[DFT-PBEsol] monoclinic SnHfSiO6 [P2, No. 3] (remark: doubtful: the cell and its end members may not have kept one structure): mixing enthalpy with respect to C222 SnSi2O6 and C222 SnHf2O6 = -2.829 meV atom⁻¹